Computed values

Compound & Space group & System & Theory & Remark & E$_{surf}$ [J/m2] \\
\hline
monoclinic hafnium oxide & P2$_{1}$/c & (010) surface, 5.2 Å film & MACE-MPA-0 (machine-learned potential) & - & 2.36 \\
zinc-blende CdSe & F-43m & (110) surface, 12.9 Å film & DFT (PBE) & - & 0.27 \\
PbTi$_{3}$ & P6$_{3}$/mmc & (0001) surface, 4.7 Å film & EAM (force field) & - & 0.79 \\
NbWMoSi$_{6}$ & Fmm2 & (100) surface, 6.8 Å film & DFT (PBEsol) & - & 2.40 \\
SiGeN$_{2}$O & P2$_{1}$ & (100) surface, 4.8 Å film & DFT-LDA & - & 1.87 \\
InAlP2 & P3m1 & (11-20) surface, 14.0 Å film & DFT (PBEsol) & - & 0.70 \\
CoNiSi$_{2}$ & Pmc2$_{1}$ & (010) surface, 23.0 Å film & rev-vdW-DF2 & doubtful: it includes the strain energy of another functional's geometry & 3.26 \\
TiNbRu2 & P4/mmm & (110) surface, 6.6 Å film & DFT (PBE) & - & 2.27 \\
Mg$_{2}$MnB$_{6}$ & C2/m & (001) surface, 18.6 Å film & PET-OMat-S (machine-learned potential) & - & 1.80 \\
HfTaN$_{2}$ & P$\bar{6}$m2 & (11$\bar{2}$0) surface, 7.6 Å film & DFT (PBE) & - & 2.34 \\
Ca2SnO4 & Pbam & (010) surface, 4.8 Å film & MACE-MPA-0 (machine-learned potential) & - & 1.29 \\
zinc-blende ZnS & F$\bar{4}$3m & (110) surface, 11.6 Å film & LAK & doubtful: it includes the strain energy of another functional's geometry & 0.58 \\
Ga$_{2}$AlAsSb$_{2}$ & Imm2 & (100) surface, 4.3 Å film & PET-OMat-S (machine-learned potential) & - & 0.43 \\
WMoSi$_{4}$ & Cmme & (110) surface, 3.9 Å film & PET-MAD-S 1.6 (machine-learned potential) & - & 2.56 \\
Li2Au5 & C2/m & (110) surface, 8.0 Å film & DFT (PBEsol) & - & 1.19 \\
CoPdSi2 & P21 & (100) surface, 9.3 Å film & DFT (PBE) & - & 0.84 \\
GaAl$_{4}$P$_{5}$ & R3m & (11$\bar{2}$0) surface, 5.8 Å film & PET-OMAD-S (machine-learned potential) & - & 1.04 \\
NiCo$_{2}$Ge$_{2}$ & P3m1 & (11$\bar{2}$0) surface, 3.8 Å film & DFT-LDA & - & 1.74 \\
CoNiGeSi & P2$_{1}$/m & (001) surface, 17.6 Å film & DFT-LDA & doubtful: it includes the strain energy of another functional's geometry & 2.04 \\
ZrPtSi & Pnma & (010) surface, 5.9 Å film & PET-OMat-S (machine-learned potential) & - & 2.11 \\
Na$_{4}$H$_{3}$F & P4/mmm & (110) surface, 4.7 Å film & DFT (PBE) & doubtful: it includes the strain energy of another functional's geometry & 0.21 \\
cubic strontium disilicide & - & (001) surface, 4.9 Å film & revPBE & doubtful: it includes the strain energy of another functional's geometry & 0.71 \\
TiMoN$_{2}$ & P$\bar{3}$m1 & (10$\bar{1}$0) surface, 9.7 Å film & PET-OMat-S (machine-learned potential) & - & 1.52 \\
MgZnTe$_{2}$ & P3m1 & (11$\bar{2}$0) surface, 13.4 Å film & DFT (PBEsol) & doubtful: it includes the strain energy of another functional's geometry & 0.29 \\